Computed values

Q: What does LAK + Boltzmann transport with a constant relaxation time give for beta-NiZrH (space group Cmcm) (geometry optimized at the r²SCAN level, axis convention a < c < b) (remark: the same calculation in r2SCAN missed its lab check on Hall coefficients for a constant mean free path; so anisotropic that a polycrystal's value can lie far from the mean)?
A: The normal Hall coefficient at 295 K (low field along a, negative for n-type conduction) is -0.345 ×10⁻¹⁰ m³/C, the ordinary R_H at 295 K (H ∥ b, low-field limit, negative if electron-like) is 0.480 ×10⁻¹⁰ m³/C, the normal Hall coefficient at 295 K in a weak magnetic field parallel to c (negative for n-type conduction) is 2.02 ×10⁻¹⁰ m³/C and the direction-averaged ordinary low-field Hall coefficient R_H at 295 K (negative for electrons) is 0.717 ×10⁻¹⁰ m³/C.

Q: What does ωB97M(2)//PBE0-D3(BJ) give for the gas-phase reaction PdCp2 + H2O → PdCp(OH) + CpH (remark: not checked against measurements; a ground state's spin is unsure)?
A: The reaction enthalpy ΔH_r at T = 298 K is 140.3 kJ mol⁻¹.

Task: estimate the ωB97M(2)//PBE0-D3(BJ) result for the gas-phase reaction Ge(OiPr)4 + H2S → Ge(OiPr)3(SH) + iPrOH (remark: not checked against measurements).
Answer: reaction enthalpy ΔH_r at T = 298 K 2.0 kJ mol⁻¹

Q: What does RPBE//rev-vdW-DF2 give for the reaction Mo(NH2)(HF)* → Mo(NH2)* + HF* on Mo/N-terminated β-Mo2N(001) (remark: only an estimate, as no saddle converged; the top lies below the separated reactants or products)?
A: The activation barrier relative to the adsorbed reactant is 0.26 eV.

Q: What does RPBE-D3//r²SCAN+rVV10 give for adsorbed CO on a bare β-Si3N4 (0001) surface (non-dissociative adsorption, θ = 0.67 nm⁻²) (remark: not checked against measurements; the surface is metastable, as it has a lower form)?
A: The binding energy to the surface (negative if bound) is -1.56 eV.

Q: What does ωB97M-V without VV10//ωB97X-D3(BJ) give for gaseous As(OH)2 (name: dihydroxoarsenic) (remark: not checked against measurements)?
A: The electronic contribution to the mean static polarizability is 6.08 Å³.

Q: What does r²SCAN+rVV10 give for the reaction B-N + HF → B-F + H-N of one molecule with one B-N bond in amorphous sp²-bonded BN (at one 1.48 Å bond picked for a low transition state, with the attacked B bonded to 3 N, and the leaving N to 3 B at angles of 102° and 143° to the bond, at the transition state) (remark: the glass is a bond-switching model; the highest of 2 saddles; the H passes by way of another atom)?
A: The imaginary normal-mode frequency with the remainder of the glass matrix immobilized is 95 cm^-1, the r(B_attacked–N_leaving) is 1.53 Å, the d(B–F) between the attacked atom and the F from the molecule is 2.02 Å, the F(molecule)–H(transferred) distance is 1.03 Å and the distance d(N–H) between the leaving and transferred atoms is 2.41 Å.

Task: estimate the r²SCAN with semicore states result for a Ga atom (bonded to 4 O at 1.81 to 1.87 Å) in amorphous mixed oxide of indium, gallium and zinc in the atomic proportions 10:1:1 (undefected host, quenched structure no. 4) (remark: such values missed their lab check; a learned potential made the glass).
Answer: ⁷¹Ga quadrupole coupling constant (C_Q) 9.3 MHz

Task: estimate the HSE06 on r²SCAN geometries result for an O atom (bonded to 1 In, 1 Ga and 2 Zn at 1.84 to 2.27 Å) in amorphous-phase InGaZnO4 (undefected host, quenched structure no. 2) (remark: such values missed their lab check; a learned potential made the glass).
Answer: nuclear quadrupole coupling constant C_Q of ¹⁷O -3.19 MHz

Q: What does DFT (PBEsol) give for a rutile cell of 16 TiO2 formula units with 1 Ti replaced with Al and 1 Li inserted interstitially (lowest-energy configuration found, relaxed at zero stress, space group Cm, ideal rutile axes a ≤ b, single domain, clamped, 0 K) (remark: the same calculation in r2SCAN+rVV10 missed its lab check; the rutile cell can't hold a distortion that may lower it; undoped rutile TiO2 comes out much too soft)?
A: The lowest eigenvalue of ε(0) is 84.2, the middle eigenvalue of the static dielectric tensor is 100 and the highest principal value of the static permittivity tensor is 180.

Q: What does PBEsol (partly with r²SCAN force constants) + T-matrix and Boltzmann transport give for interstitial C in alpha-Al2O3 (space group R-3c) (charge +4, no free-carrier scattering, averaged over directions) (remark: the same calculation in r2SCAN missed its lab check on dopants that give free carriers; the defect's scattering is probably a little low)?
A: The κ_ph (T = 300 K, n_def = 1 × 10¹⁷ cm⁻³) is 36.4 W/mK, the phonon thermal conductivity at room temperature and a defect density of 1 × 10¹⁸ cm⁻³ is 36.3 W/mK, the lattice thermal conductivity (LTC) with 1 × 10^19 defects/cm^3 at room temperature is 34.9 W/mK, the lattice thermal conductivity at room temperature for a defect concentration of 1 × 10²⁰ cm⁻³ is 27.4 W/mK and the κ_ph (T = 300 K, n_def = 1 × 10²¹ cm⁻³) is 15.0 W/mK.

Task: estimate the B3LYP-D4/C-PCM result for Cl⁻-induced In–O bond scission in the In2O3 model cluster In(OH)2(H2O)-OIn(OH)2(H2O) in water (1 M etchant, 3 more waters treated explicitly, bond from the metal to the incoming group forms first) (remark: this method missed its lab check; the metal has fewer neighbors than in many solids, so may react far more easily than its film; the metal may hold too few waters; ωB97M-V's barriers on metals are below measured ones; forms with a further bridge, which can be much lower, were left out).
Answer: Gibbs free energy increase at 25 °C between the two points that define the ωB97M-V barrier 37.3 kJ mol⁻¹

Task: estimate the r²SCAN on r²SCAN+rVV10 geometries result for a C atom (in C2F3O; bonded to O and C, and to Co of the surface) of reacted CF3COOH (split into OH (on Co and Si) and C2F3O (on Co and Si)) on CoSi2(111) (bare, Si-Co-Si termination) (at a coverage of 0.91/nm²) (remark: other products may be lower).
Answer: ground-state QTAIM charge of C 0.53 e, net Bader charge of the core-ionized carbon atom, core-hole charge included -0.31 e and gain in QTAIM electron population of the adsorbate due to the core hole (exaggerates the charge transfer) 1.13

Q: What does r²SCAN+rVV10 give for a slab model of the orthorhombic Pca21 HfO2 (011) surface (free-standing, 8 cation layers) (P ∥ c, 1 × (O → 2 F) per face, 37 Å² cell) (remark: not checked against measurements; it may have no barrier to the lower form; only metastable)?
A: The cation-plane spacing d(7–8), numbered inwards from the face at the positive end of the polarisation is 1.399 Å.

Task: estimate the r²SCAN+rVV10 result for the band of the Ge-Si stretch of SiH bonded to two Cl and Ge (mixed with the skeletal bend at SiH bonded to two Cl and Ge; one mode per cell) at the reacting site after the step SiH2Cl2(g) → SiHCl2* + H* (at two bonded surface atoms (bare Ge and bare Ge)) on Si(110) surface with all other sites capped by H (1.3 nm² per periodic cell) (remark: the product may have lower forms).
Answer: harmonic frequency 331 cm^-1 and vibrational wavenumber in the harmonic approximation with hydrogen exchanged for deuterium 319 cm^-1

Q: What does RPBE//r²SCAN+rVV10 give for the etch step (*O)3Si(CH3) + H2O(g) → (*O)3Si(OH) + CH4(g) (H2O replacing CH3) on a-SiO2 with Si-CH3 species at an areal density of 4.1 nm⁻² (Si site with initial Si-O bond lengths of 1.61, 1.64 and 1.66 Å and Si-C of 1.84 Å, cleavage of the 1.84 Å bond, 1.45 nm² surface cell) (remark: not checked against measurements; one patch of a glass that a learned potential made; one site of one small amorphous model)?
A: The ΔE_ads prior to reaction (< 0 when bound) is -0.11 eV.

Task: estimate the hybrid DFT (HSE06) result for an O atom (bonded to 1 H at 1.00 Å, 1 Zn at 1.87 Å and 1 In at 2.03 Å; bonded to the added H; 5.1 Å into the amorphous InGaZnO4 from the interface) at W on Ga's site with added H (charge +4; 5.9 Å into the amorphous InGaZnO4 from the interface) in a stack of amorphous SiO2 on amorphous InGaZnO4 (model 2) (remark: one small model of the interface; includes a wider rearrangement of the stack).
Answer: ground-state IAO charge of O -0.91 e

Task: estimate the rev-vdW-DF2 result for adsorbed CH3C(CH2)NCCHN on Co/Si-terminated CoSi(100).
Answer: sum of net atomic Bader charges over the adsorbate -1.98 e, adsorbate-induced work function change, one adsorbate per 1.17 nm² -0.35 eV and highest harmonic wavenumber of the adsorbate 3116 cm^-1

Task: estimate the PBEsol ΔSCF on r²SCAN+rVV10 geometries result for an O atom (bonded to Mo, and to Ir of the surface) of intact adsorbed MoO2Cl2 on Ir(111)-(2×2) with 0.25 ML of O in fcc sites (at a coverage of 0.98/nm²) (remark: its lab check passed, but had no case like this; a bond of the surface opens).
Answer: BE(O 1s) relative to the Fermi edge with single-line experimental calibration 530.02 eV

Q: What does DFT (r2SCAN) give for TiN (space group Fm-3m) (in shear on (110) along [001], other stresses relaxed)?
A: The separation of the titanium–nitrogen neighbours most extended by the load when sheared to 0% strain is 2.116 Å, the separation of the titanium–nitrogen neighbours most extended by the load when sheared to 1.4% strain is 2.116 Å, the separation of the titanium–nitrogen neighbours most extended by the load when sheared to 3.5% strain is 2.116 Å, the separation of the titanium–nitrogen neighbours most extended by the load when sheared to 7% strain is 2.118 Å, the separation of the titanium–nitrogen neighbours most extended by the load when sheared to 10.5% strain is 2.122 Å and the separation of the titanium–nitrogen neighbours most extended by the load when sheared to 14% strain is 2.127 Å.

Q: What does DFT (r2SCAN) give for an O atom (bonded to 1 In, 1 Ga and 1 Zn; to 2 In, 1 Ga and 1 Zn without the defect; 3.60 Å from the defect) at interstitial H (charge -1; as a hydroxyl; nearest metals Zn at 2.6 Å, Ga at 2.6 Å, In at 2.8 Å, Ga at 2.9 Å and Zn at 3.3 Å) in amorphous mixed oxide of indium, gallium and zinc in the atomic proportions 3:2:1 (remark: such values missed their lab check; a learned potential made the glass; metals trap two of the electrons, and in HSE06 such forms are almost never as stable as charge +1; includes a lasting rearrangement of the glass)?
A: The nuclear quadrupole coupling constant C_Q of ¹⁷O is 4.94 MHz and the quadrupole asymmetry parameter η is 0.36.

Task: estimate the one-shot HSE06 on r²SCAN+rVV10 orbitals and geometries result for a free-standing (100) slab of tetragonal (P42/nmc) ZrO2 with 8 cation layers (indexed to lattice parameters 3.6, 3.6 and 5.2 Å, peroxo groups on both faces, from 3 added O per 37 Å² cell on each) (remark: not checked against measurements).
Answer: energy of the uncleaved crystal above the bulk monoclinic phase (space group P21/c) 96.6 meV per cation

Task: estimate the ωB97M-V/SMD//B3LYP-D4 result for the second transition state in the aqueous cleavage of the Zn-O bond of Zn(OH)(H2O)2-OGa(OH)2(H2O) (a cluster model of an oxide of In, Ga, Zn or Sn, such as IGZO or ITO) by H3PO4 (3 further explicit waters, etchant at 1 mol/L, a path on which the metal first binds the new group; at this point: Zn-O breaks).
Answer: IAO atomic charge at the Zn centre 1.57 e and IAO-derived partial atomic charge on the O being displaced -0.88 e

Task: estimate the PBE0-D3(BJ)/SMD//B3LYP-D4 with 12 explicit outer waters result for the proton dissociation step [Co(NH3)2(H2O)4]^2+ <=> [Co(NH3)2(OH)(H2O)3]^+ + H^+ in water (remark: the same calculation in ωB97M-V/SMD missed its lab check; the method's mean absolute error on like measurements is 2.2 log units).
Answer: pKa (25 °C) 7.8

Q: What does DFT (r2SCAN) give for an O atom (bonded to 4 Zn; 3.52 Å from the defect) at an O vacancy (charge +2; the missing O was bonded to 4 Zn; nearest metals Zn at 2.0 Å, Zn at 2.4 Å, Zn at 2.4 Å, Zn at 2.5 Å and Zn at 3.2 Å) in amorphous oxide of In and Zn in the atomic ratio 1:5 (remark: not checked against measurements; a learned potential made the glass; includes a lasting rearrangement of the glass; without the cell's charged background, about 0.2 eV higher per unit of positive charge; with the core hole its sign may differ)?
A: The ΔE_B(O 1s, initial state) with respect to the pristine-film O average is 0.22 eV and the change in the atom's initial-state O 1s binding energy on introducing the defect is 0.23 eV.

Q: What does RPBE//r²SCAN+rVV10 give for the reaction TiBr4 → TiBr3* + Br* on Ru (0001), bare (in-plane cell area 1.01 nm²) (remark: not checked against measurements; other bonds change too)?
A: The reaction energy before product desorption, relative to the separated reactants is -1.83 eV.

Task: estimate the B3LYP-D4/C-PCM result for the intermediate in the aqueous cleavage of the Si-O bond of Si(OH)3-OH by HO2⁻ (keeping its O-O bond) (3 further explicit waters, etchant at 1 mol/L, associative path; at this point: adduct).
Answer: Si–O_LG distance (LG: leaving group) 1.689 Å

Task: estimate the r²SCAN+rVV10 result for F_Se in free-standing monolayer Janus 2H-MoSSe (remark: not checked against measurements).
Answer: ΔH_f(q = 0) vs F2 gas and solid Se -1.07 eV

Q: What does CCSD(T)//PBE0-D3(BJ) give for the gas-phase reaction Si(allyl)Me3 → SiMe3 + allyl (remark: not checked against measurements; the program warned about an electronic state)?
A: The bond dissociation enthalpy (BDE) at 298 K is 321.7 kJ mol⁻¹.

Task: estimate the DFT (r2SCAN) result for an O vacancy (charge +1; the missing O was bonded to 1 In and 2 Ga; nearest metals Ga at 1.7 Å, Ga at 1.8 Å, In at 2.5 Å, In at 3.5 Å and In at 3.8 Å) in amorphous oxide of In and Ga in the atomic ratio 1:1 (remark: not checked against measurements; a learned potential made the glass; this form is never the stable one in HSE06).
Answer: square root of the second central moment of the full EPR spectrum due to In, Ga and H hyperfine interactions 59.1 mT, RMS field spread σ_B of the whole In, Ga and H EPR hyperfine pattern about its center of gravity (largest single-nucleus contribution excluded) 27.6 mT and spin delocalization (participation ratio, fraction of the ~180-atom cell) 0.044

Task: estimate the RPBE-D3//r²SCAN+rVV10 result for MgCp2 adsorbed on Si0.5Ge0.5(100)-(2×1), with one Cl on each dimer atom (non-dissociative adsorption, θ = 0.82 nm⁻²) (remark: not checked against measurements; one random arrangement of the alloy; at best metastable, as a reacted form is lower in r2SCAN+rVV10).
Answer: binding energy to the surface (negative if bound) -0.42 eV

Task: estimate the scalar-relativistic ωB97M-V result for the isolated neutral Ne–Re diatomic system (unrestricted formalism, lowest electronic state obtained) (remark: unlike r2SCAN's).
Answer: net unpaired electron count at an internuclear distance of 0.6 Å 1, net unpaired electron count at an internuclear distance of 1.2 Å 1 and net unpaired electron count at an internuclear distance of 1.6 Å 5